First-principles data

| formula | symmetry | method | compression modulus [GPa] |
|---|---|---|---|
| Al₅Co₄Ru | P4/mmm | GGA-PBEsol | 197 |